Calculated properties

Within HSE06+D3(BJ), a sheet of Ge₅SiP₆ (biaxially strained in plane by +4.8%) is found to have a theoretical minimum vertical band gap of 2.021 eV.